formula  symmetry  theory  result
SrMgAg4Sn2  R-3m  DFT (PBEsol)  E_form -0.25 eV atom⁻¹
Cd3MgS2Te2  Pmm2  DFT (PBEsol)  directionally averaged hole effective mass (harmonic mean) 0.255 m_e; shear modulus (VRH average) 14.52 GPa; Young's modulus (Voigt–Reuss–Hill average) 39.62 GPa; Poisson's ratio ν_H in the Hill approximation 0.364; longitudinal wave speed c_L in a polycrystal 3.716 km/s
CeOF  P4/nmm  DFT (PBEsol)  ρ 7.503 g/cm3; average nearest-neighbour interatomic distance 2.346 Å; cell parameter a 3.509 Å; unit cell dimension c 6.295 Å; average nearest-neighbor distance at the 13-coordinate O site 2.775 Å
PtSeO4  Cmcm  evGW@r2SCAN  calculated band gap 1.58 eV